Relaxed structures from a DFT study of these cases:
- a Si dangling bond (backed by three Si, a centre of the Pb family) with N in place of the Si near the interface of SiO2 on Si(110)
- a Si dangling bond (backed by three Si, a centre of the Pb family) near the interface of SiO2 on Si(110)

They can include metastable forms and reference structures, such as a clean host or a free molecule. Learned potentials proposed many of the starting structures, and made any amorphous part.

A periodic cell (H5NO73Si151, charge -1, net moment 1 μB), relaxed in r2SCAN:
230
Lattice="10.8886 0 0 0 11.5491 0 -0.1241 0.8352 31.0585" pbc="T T T"
Si 1.522 4.094 0.511
Si 7.896 2.114 0.64
Si 2.862 6.141 0.723
Si 7.919 6.063 0.658
Si 6.591 0.153 0.83
Si 2.892 2.05 0.761
Si 1.696 11.435 0.771
Si 6.643 4.096 0.854
Si 6.63 8.018 0.874
Si 1.644 8.252 0.898
Si 8.039 9.88 0.877
N 2.481 9.844 1.179
Si 9.504 2.134 2.404
Si -0.003 4.078 2.4
Si 9.517 6.03 2.425
Si 0.004 0.2 2.482
Si 3.708 9.86 2.528
Si 10.875 7.968 2.586
Si 5.203 0.173 2.689
Si 4.041 5.998 2.726
Si 5.234 8.016 2.722
Si 9.486 9.868 2.693
Si 4.003 2.186 2.789
Si 5.367 4.081 2.786
Si 8.132 2.126 4.408
Si 8.129 6.043 4.414
Si 1.235 0.241 4.52
Si 6.706 0.215 4.524
Si 1.237 4.093 4.455
Si 2.581 2.167 4.615
Si 6.82 4.083 4.578
Si 2.601 6.01 4.569
Si 1.245 7.933 4.577
Si 6.719 7.967 4.555
Si 2.581 9.864 4.577
Si 8.097 9.87 4.588
Si 9.435 2.161 6.395
Si 10.778 4.1 6.395
Si 9.428 6.038 6.404
Si 10.798 0.249 6.462
Si 5.373 0.256 6.466
Si 4.014 2.189 6.482
Si 5.406 4.097 6.475
Si 4.019 6.013 6.459
Si 5.375 7.941 6.486
Si 10.795 7.942 6.498
Si 4.02 9.876 6.451
Si 9.447 9.876 6.505
Si 8.095 2.185 8.344
Si 1.282 4.116 8.325
Si 1.308 0.265 8.366
Si 6.734 0.265 8.387
Si 2.657 2.196 8.396
Si 6.74 4.111 8.402
Si 2.663 6.026 8.382
Si 8.09 6.037 8.352
Si 1.31 7.959 8.391
Si 6.733 7.963 8.408
Si 2.668 9.884 8.388
Si 8.09 9.886 8.416
Si 5.384 0.276 10.314
Si 4.024 2.205 10.314
Si 9.48 2.197 10.255
Si 5.387 4.123 10.324
Si 10.831 4.127 10.265
Si 4.032 6.051 10.302
Si 9.478 6.058 10.262
Si -0.042 7.973 10.321
Si 5.389 7.974 10.341
Si 4.032 9.9 10.32
Si 9.489 9.899 10.309
Si 10.843 11.822 10.298
Si 2.665 2.214 12.23
Si 8.128 2.208 12.187
Si 1.314 4.149 12.189
Si 6.774 4.142 12.225
Si 2.683 6.065 12.225
Si 8.131 6.068 12.196
Si 8.142 9.911 12.234
Si 1.318 11.832 12.226
Si 6.771 11.829 12.217
Si 1.322 7.992 12.251
Si 6.771 8.001 12.258
Si 2.684 9.912 12.26
Si 4.068 2.213 14.117
Si 9.519 2.219 14.085
Si 5.41 4.141 14.147
Si -0.03 4.15 14.118
Si 4.081 6.097 14.123
Si 9.496 6.086 14.112
Si 5.415 11.849 14.142
Si -0.026 8.001 14.189
Si 5.415 8.021 14.198
Si 4.036 9.931 14.208
Si 9.495 9.919 14.166
Si -0.025 11.84 14.161
Si 1.464 4.14 15.948
Si 8.215 2.231 16.02
Si 2.724 6.099 16.026
Si 8.08 6.083 15.987
Si 2.777 2.197 16.064
Si 6.79 4.127 16.051
Si 8.082 9.939 16.054
Si 1.332 11.88 16.097
Si 6.785 11.887 16.054
Si 1.305 8 16.151
Si 6.711 8.021 16.178
Si 2.679 9.928 16.17
Si 9.507 5.968 17.811
Si 9.642 2.36 17.918
Si 0.182 4.224 17.852
Si 4.126 2.212 18.01
Si 5.465 4.139 18.01
Si 4.041 6.015 17.963
Si 10.687 7.994 18.002
Si 9.426 9.997 17.953
Si 5.464 11.825 18.004
Si -0.037 11.853 18.031
Si 5.304 7.965 18.149
Si 4.001 10.001 18.158
O 8.599 2.783 19.135
O 8.609 5.539 19.143
H 3.223 2.225 19.201
O 1.007 4.369 19.296
O 3.109 5.975 19.323
O 6.43 11.73 19.344
O 6.38 4.163 19.398
O 8.554 10.131 19.36
O 0.867 11.644 19.4
O 3.136 10.309 19.549
O 6.138 7.69 19.575
Si 7.966 4.162 19.71
Si 1.911 5.364 20.206
Si 0.287 7.954 20.284
Si 1.771 10.692 20.35
Si 7.443 10.873 20.26
O 1.045 6.598 20.79
O 1.058 9.302 20.763
H 9.852 7.97 20.937
Si 6.152 8.189 21.104
O 6.689 9.716 21.113
O 8.297 4.131 21.273
O 8.089 11.913 21.319
O 2.509 4.545 21.459
O 1.964 11.496 21.733
O 4.665 8.205 21.764
O 7.02 7.21 22.09
O 3.108 2.135 22.381
O 4.966 4.007 22.369
Si 3.367 3.725 22.524
Si 8.749 4.61 22.725
Si 7.714 0.852 22.813
O 6.618 2.031 22.827
O 9.226 6.166 22.791
Si 2.1 1.004 22.942
O 9.984 3.732 23.258
Si 8.147 7.279 23.275
O 0.727 1.705 23.443
Si 6.096 3.444 23.4
Si 4.475 8.349 23.365
O 8.449 8.877 23.431
O 9.049 1.293 23.583
O 7.388 4.402 23.608
O 7.044 11.18 23.602
O 3.237 9.309 23.701
Si 10.231 2.306 23.987
O 4.129 6.889 24
O 5.848 8.931 24.016
O 2.944 4.097 24.055
Si 7.259 9.712 24.193
O 2.712 11.796 24.242
H 0.453 9.179 24.621
O 0.837 10.058 24.636
Si 2.438 10.273 24.729
O 5.348 3.318 24.844
O 7.909 6.861 24.848
Si 3.896 3.845 25.351
Si 3.659 6.754 25.549
O 10.154 2.547 25.596
O 2.069 7.097 25.691
O 7.644 9.878 25.753
O 10.344 7.174 26.008
O 4.007 5.277 26.107
Si 8.854 6.49 26.117
O 9.122 4.894 26.185
O 2.971 10.02 26.239
O 3.25 2.737 26.316
O 4.493 7.872 26.352
H 6.852 12.234 26.355
Si 9.495 3.432 26.784
Si 0.873 6.937 26.769
Si 6.891 10.85 26.825
O 5.397 10.304 27.021
Si 4.161 9.296 27.056
O 8.144 2.791 27.42
O 1.01 5.481 27.414
O 8.127 7.045 27.446
O 1.391 1.328 27.6
Si 2.694 2.258 27.742
O 1.056 7.919 28.027
O 10.482 3.523 28.073
O 7.63 10.758 28.254
O 1.286 10.463 28.421
O 9.994 11.939 28.514
O 3.801 1.414 28.563
O 2.221 3.541 28.614
Si 0.849 4.397 28.587
O 3.868 8.898 28.599
O 7.379 4.94 28.712
O 9.821 9.326 28.661
Si 0.714 11.937 28.717
Si 7.454 3.34 28.785
Si 7.4 6.54 28.797
O 5.933 2.82 28.861
O 5.884 7.116 28.875
Si 0.524 9.136 28.912
Si 9.041 10.711 28.997
Si 4.751 8.006 29.63
Si 4.833 1.973 29.676
O 8.291 2.886 30.106
O 0.617 4.967 30.083
O 8.265 6.977 30.106
O 1.036 12.288 30.271
O 3.736 7.046 30.451
O 0.779 9.018 30.496
O 5.563 12.337 30.491
O 5.514 9.028 30.614
O 8.853 10.811 30.585
O 4.011 2.896 30.718
H 5.567 4.988 30.773

A periodic cell (H5NO73Si151), relaxed in HSE06:
230
Lattice="10.8886 0 0 0 11.5491 0 -0.1241 0.8352 31.0585" pbc="T T T"
Si 1.543 4.107 0.521
Si 7.919 2.141 0.661
Si 7.94 6.089 0.666
Si 2.882 6.163 0.731
Si 2.913 2.072 0.783
Si 1.723 11.457 0.794
Si 6.607 0.185 0.851
Si 6.67 4.123 0.875
Si 6.646 8.039 0.884
Si 1.668 8.276 0.91
Si 8.047 9.907 0.884
N 2.499 9.868 1.207
Si 9.528 2.16 2.421
Si 0.018 4.106 2.41
Si 9.54 6.058 2.434
Si 0.026 0.226 2.497
Si 3.726 9.884 2.542
Si 0.007 7.998 2.594
Si 5.218 0.201 2.706
Si 4.063 6.023 2.735
Si 5.251 8.042 2.731
Si 9.507 9.896 2.694
Si 4.029 2.216 2.807
Si 5.393 4.111 2.802
Si 8.15 2.151 4.415
Si 8.15 6.071 4.418
Si 6.724 0.237 4.533
Si 1.255 0.267 4.532
Si 1.255 4.119 4.464
Si 2.599 2.195 4.624
Si 6.843 4.11 4.591
Si 2.619 6.037 4.572
Si 1.263 7.96 4.585
Si 6.739 7.992 4.559
Si 2.599 9.89 4.587
Si 8.117 9.895 4.587
Si 9.447 2.177 6.402
Si 10.791 4.121 6.397
Si 9.442 6.057 6.409
Si 5.388 0.275 6.471
Si 10.812 0.27 6.466
Si 4.028 2.204 6.488
Si 5.421 4.115 6.478
Si 4.032 6.028 6.461
Si 5.39 7.959 6.485
Si 10.809 7.963 6.5
Si 4.036 9.892 6.459
Si 9.461 9.893 6.506
Si 8.104 2.194 8.346
Si 1.29 4.12 8.331
Si 1.316 0.27 8.372
Si 6.742 0.272 8.393
Si 2.666 2.204 8.397
Si 6.747 4.118 8.408
Si 2.671 6.034 8.379
Si 8.099 6.046 8.352
Si 1.317 7.964 8.395
Si 6.74 7.967 8.412
Si 2.676 9.892 8.389
Si 8.097 9.893 8.412
Si 4.023 2.199 10.318
Si 9.479 2.192 10.262
Si 5.388 4.121 10.324
Si 10.832 4.125 10.266
Si 4.028 6.044 10.307
Si 9.477 6.052 10.266
Si -0.041 7.97 10.319
Si 5.388 7.97 10.339
Si 4.03 9.894 10.325
Si 9.485 9.892 10.31
Si 5.384 11.822 10.313
Si 10.842 11.818 10.296
Si 2.655 2.197 12.226
Si 8.119 2.193 12.186
Si 1.307 4.131 12.194
Si 6.767 4.125 12.228
Si 2.674 6.051 12.224
Si 8.124 6.054 12.193
Si 8.135 9.895 12.232
Si 1.309 11.813 12.226
Si 6.765 11.81 12.22
Si 1.314 7.976 12.254
Si 6.763 7.982 12.262
Si 2.677 9.898 12.259
Si 4.054 2.184 14.111
Si 9.505 2.192 14.083
Si -0.044 4.125 14.117
Si 5.394 4.114 14.141
Si 4.066 6.07 14.124
Si 9.483 6.061 14.11
Si 5.402 11.822 14.137
Si -0.037 7.976 14.187
Si 5.401 7.994 14.198
Si 4.022 9.902 14.209
Si 9.48 9.89 14.165
Si -0.04 11.814 14.154
Si 1.451 4.109 15.944
Si 8.199 2.202 16.013
Si 6.775 4.095 16.039
Si 2.706 6.07 16.024
Si 8.059 6.054 15.975
Si 8.063 9.908 16.048
Si 6.771 11.857 16.047
Si 2.762 2.166 16.053
Si 1.319 11.849 16.086
Si 1.285 7.968 16.151
Si 6.691 7.99 16.18
Si 2.659 9.897 16.164
Si 0.169 4.201 17.848
Si 9.49 5.94 17.795
Si 9.632 2.335 17.908
Si 9.409 9.976 17.946
Si 4.116 2.181 17.994
Si 5.455 4.105 17.997
Si 4.031 5.981 17.96
Si 10.661 7.968 17.997
Si -0.05 11.829 18.017
Si 5.45 11.795 17.995
Si 5.281 7.939 18.156
Si 3.98 9.976 18.152
O 8.592 2.757 19.118
O 8.583 5.505 19.109
H 3.21 2.194 19.179
O 0.992 4.348 19.284
O 3.098 5.927 19.309
O 8.548 10.134 19.347
O 6.413 11.699 19.327
O 6.372 4.12 19.375
O 0.854 11.622 19.378
O 3.119 10.302 19.532
O 6.108 7.678 19.577
Si 7.955 4.131 19.695
Si 1.899 5.335 20.201
Si 0.278 7.933 20.279
Si 1.756 10.678 20.339
Si 7.433 10.862 20.254
O 1.051 9.283 20.732
O 1.042 6.58 20.765
H 9.85 7.95 20.938
Si 6.147 8.177 21.109
O 6.691 9.698 21.094
O 8.299 4.115 21.249
O 8.066 11.911 21.307
O 2.489 4.528 21.456
O 1.931 11.481 21.721
O 4.667 8.204 21.775
O 7.02 7.202 22.085
O 3.062 2.119 22.359
O 4.94 3.97 22.355
Si 3.343 3.7 22.52
Si 8.729 4.595 22.708
Si 7.697 0.835 22.809
O 6.604 2.015 22.829
O 9.212 6.147 22.774
Si 2.065 0.989 22.932
O 9.949 3.709 23.253
Si 8.145 7.264 23.273
O 0.693 1.686 23.434
Si 6.077 3.428 23.387
Si 4.484 8.348 23.375
O 8.454 8.858 23.423
O 9.027 1.271 23.587
O 7.359 4.401 23.57
O 7.031 11.153 23.578
O 3.266 9.329 23.71
Si 10.203 2.289 23.987
O 4.113 6.897 24.005
O 5.868 8.901 24.023
O 2.935 4.072 24.051
Si 7.27 9.698 24.185
O 2.688 11.796 24.23
H 0.494 9.143 24.642
O 0.858 10.028 24.657
Si 2.452 10.276 24.738
O 5.342 3.316 24.834
O 7.93 6.848 24.848
Si 3.894 3.842 25.343
O 10.133 2.541 25.595
Si 3.651 6.755 25.553
O 2.065 7.096 25.705
O 7.669 9.889 25.736
O 10.349 7.176 26.029
O 4.001 5.275 26.092
Si 8.864 6.488 26.124
O 9.133 4.895 26.198
O 3.004 10.04 26.242
O 3.261 2.742 26.325
H 6.853 12.239 26.335
O 4.484 7.866 26.363
Si 9.506 3.435 26.79
Si 0.876 6.952 26.789
Si 6.915 10.857 26.807
O 5.435 10.286 27.019
Si 4.184 9.3 27.056
O 8.162 2.806 27.452
O 1.018 5.513 27.46
O 8.132 7.043 27.451
O 1.421 1.341 27.634
Si 2.717 2.278 27.756
O 1.064 7.952 28.031
O 10.509 3.53 28.065
O 7.669 10.785 28.228
O 1.311 10.483 28.459
O 10.025 11.96 28.55
O 3.832 1.45 28.581
O 2.241 3.561 28.623
Si 0.864 4.404 28.601
O 3.899 8.913 28.603
O 9.842 9.352 28.695
Si 0.742 11.955 28.748
Si 7.481 3.361 28.814
O 7.404 4.957 28.751
Si 7.418 6.555 28.81
O 5.961 2.848 28.904
O 5.904 7.126 28.9
Si 0.542 9.157 28.931
Si 9.059 10.737 29.003
Si 4.772 8.024 29.638
Si 4.853 2.003 29.699
O 8.317 2.913 30.137
O 0.631 4.952 30.107
O 8.28 7 30.121
O 1.065 12.31 30.302
O 5.576 0.822 30.524
O 3.753 7.075 30.468
O 0.805 9.026 30.515
O 5.532 9.039 30.631
O 8.834 10.84 30.585
O 4.027 2.919 30.744
H 5.585 5.011 30.802

A periodic cell (H5NO73Si151, charge +1, net moment 1 μB), relaxed in HSE06:
230
Lattice="10.8886 0 0 0 11.5491 0 -0.1241 0.8352 31.0585" pbc="T T T"
Si 1.538 4.108 0.508
Si 7.914 2.141 0.65
Si 7.934 6.091 0.657
Si 2.879 6.159 0.722
Si 6.598 0.187 0.844
Si 2.913 2.074 0.771
Si 1.723 11.46 0.779
Si 6.663 4.126 0.864
Si 6.638 8.043 0.876
Si 1.663 8.277 0.902
Si 8.043 9.909 0.874
N 2.491 9.868 1.21
Si 9.521 2.165 2.412
Si 0.014 4.106 2.401
Si 9.531 6.06 2.428
Si 0.024 0.227 2.488
Si 3.718 9.889 2.537
Si 0.001 7.997 2.59
Si 5.211 0.204 2.701
Si 4.058 6.03 2.73
Si 5.25 8.043 2.731
Si 9.501 9.902 2.686
Si 4.022 2.222 2.8
Si 5.391 4.111 2.794
Si 8.148 2.149 4.405
Si 8.151 6.07 4.415
Si 6.717 0.242 4.525
Si 1.251 0.274 4.52
Si 1.249 4.124 4.453
Si 2.599 2.196 4.621
Si 6.836 4.117 4.588
Si 2.619 6.033 4.57
Si 1.256 7.964 4.579
Si 6.734 7.997 4.559
Si 2.594 9.887 4.59
Si 8.116 9.895 4.582
Si 9.443 2.183 6.392
Si 10.793 4.116 6.394
Si 9.44 6.06 6.406
Si 5.389 0.272 6.468
Si 10.814 0.264 6.462
Si 4.024 2.208 6.486
Si 5.421 4.112 6.477
Si 4.027 6.033 6.462
Si 5.389 7.957 6.487
Si 10.809 7.958 6.502
Si 4.029 9.897 6.458
Si 9.457 9.898 6.501
Si 8.109 2.187 8.343
Si 1.286 4.122 8.329
Si 1.311 0.275 8.371
Si 6.741 0.274 8.39
Si 2.669 2.199 8.399
Si 6.747 4.121 8.407
Si 2.672 6.029 8.383
Si 8.103 6.041 8.352
Si 1.312 7.968 8.398
Si 6.737 7.97 8.412
Si 2.676 9.888 8.394
Si 8.1 9.887 8.414
Si 4.024 2.199 10.32
Si 9.477 2.194 10.263
Si 5.394 4.114 10.328
Si 10.836 4.119 10.269
Si 4.028 6.045 10.31
Si 9.475 6.053 10.269
Si -0.039 7.965 10.327
Si 5.393 7.964 10.345
Si 4.028 9.896 10.328
Si 9.482 9.893 10.314
Si 5.389 11.815 10.317
Si 10.845 11.812 10.301
Si 2.66 2.191 12.231
Si 8.123 2.187 12.191
Si 1.308 4.13 12.197
Si 6.767 4.125 12.234
Si 2.679 6.045 12.23
Si 8.127 6.048 12.198
Si 8.138 9.889 12.24
Si 1.31 11.812 12.231
Si 6.765 11.81 12.225
Si 1.315 7.974 12.26
Si 6.763 7.982 12.268
Si 2.681 9.891 12.267
Si 4.056 2.183 14.117
Si 9.507 2.19 14.088
Si -0.039 4.119 14.123
Si 5.398 4.109 14.149
Si 4.068 6.068 14.13
Si 9.485 6.059 14.114
Si 5.404 11.816 14.146
Si -0.033 7.97 14.196
Si 5.405 7.989 14.206
Si 4.023 9.901 14.217
Si 9.483 9.888 14.172
Si -0.036 11.809 14.162
Si 1.454 4.106 15.949
Si 8.203 2.198 16.019
Si 6.777 4.092 16.047
Si 8.062 6.049 15.979
Si 2.71 6.065 16.029
Si 2.766 2.162 16.061
Si 8.066 9.903 16.054
Si 1.321 11.847 16.093
Si 6.775 11.855 16.052
Si 1.287 7.965 16.16
Si 6.694 7.987 16.188
Si 2.662 9.892 16.172
Si 9.493 5.939 17.8
Si 9.635 2.333 17.916
Si 0.172 4.198 17.855
Si 4.119 2.177 18.002
Si 5.455 4.103 18.008
Si 4.033 5.981 17.967
Si 10.664 7.965 18.005
Si 9.413 9.973 17.954
Si -0.047 11.826 18.026
Si 5.454 11.792 18.001
Si 5.284 7.937 18.165
Si 3.984 9.974 18.161
O 8.589 2.756 19.116
O 8.581 5.503 19.106
H 3.208 2.186 19.182
O 0.997 4.347 19.285
O 3.092 5.934 19.307
O 8.549 10.13 19.35
O 6.423 11.699 19.325
O 6.373 4.119 19.381
O 0.861 11.619 19.378
O 3.122 10.3 19.535
O 6.112 7.676 19.579
Si 7.958 4.13 19.702
Si 1.901 5.335 20.207
Si 0.28 7.932 20.291
Si 1.76 10.678 20.347
Si 7.436 10.861 20.261
O 1.055 9.282 20.734
O 1.039 6.577 20.77
H 9.847 7.953 20.94
Si 6.147 8.176 21.114
O 6.689 9.698 21.093
O 8.313 4.116 21.251
O 8.071 11.911 21.308
O 2.498 4.527 21.455
O 1.936 11.483 21.723
O 4.665 8.203 21.773
O 7.022 7.202 22.086
O 3.071 2.12 22.357
O 4.948 3.973 22.355
Si 3.352 3.7 22.521
Si 8.738 4.598 22.713
Si 7.703 0.839 22.81
O 6.612 2.019 22.826
O 9.216 6.152 22.776
Si 2.073 0.992 22.935
O 9.958 3.714 23.257
Si 8.146 7.266 23.275
O 0.702 1.69 23.436
Si 6.084 3.431 23.387
Si 4.481 8.35 23.374
O 8.452 8.86 23.426
O 9.035 1.274 23.584
O 7.366 4.403 23.57
O 7.035 11.157 23.579
O 3.26 9.326 23.707
Si 10.21 2.291 23.986
O 4.115 6.899 24.005
O 5.864 8.907 24.018
O 2.942 4.074 24.051
Si 7.268 9.701 24.185
O 2.697 11.797 24.231
H 0.482 9.159 24.624
O 0.854 10.039 24.655
Si 2.449 10.278 24.734
O 5.348 3.319 24.835
O 7.927 6.848 24.848
Si 3.901 3.846 25.342
O 10.137 2.54 25.595
Si 3.655 6.757 25.552
O 2.069 7.1 25.707
O 7.659 9.89 25.739
O 10.349 7.174 26.026
O 4.005 5.278 26.094
Si 8.864 6.487 26.12
O 9.13 4.895 26.197
O 2.998 10.04 26.241
O 3.266 2.748 26.326
H 6.842 12.243 26.331
O 4.488 7.869 26.363
Si 9.506 3.435 26.785
Si 0.877 6.951 26.784
Si 6.906 10.862 26.805
O 5.428 10.291 27.031
Si 4.179 9.302 27.052
O 8.16 2.808 27.448
O 8.133 7.043 27.45
O 1.022 5.511 27.454
O 1.421 1.339 27.625
Si 2.716 2.279 27.749
O 1.054 7.945 28.035
O 10.504 3.53 28.066
O 7.662 10.796 28.228
O 1.306 10.48 28.457
O 10.023 11.965 28.546
O 3.827 1.448 28.58
O 2.236 3.555 28.627
Si 0.862 4.402 28.592
O 3.89 8.911 28.601
O 9.834 9.355 28.7
Si 0.74 11.954 28.735
Si 7.481 3.362 28.807
O 7.402 4.959 28.763
Si 7.418 6.557 28.805
O 5.963 2.846 28.906
O 5.905 7.129 28.904
Si 0.534 9.155 28.924
Si 9.053 10.744 28.995
Si 4.766 8.025 29.629
Si 4.85 2.001 29.691
O 8.317 2.912 30.135
O 0.628 4.953 30.102
O 8.278 7.006 30.119
O 1.065 12.31 30.294
O 3.751 7.073 30.466
O 0.801 9.025 30.512
O 5.567 12.367 30.523
O 5.517 9.041 30.633
O 8.83 10.853 30.582
O 4.031 2.92 30.744
H 5.571 5.01 30.799
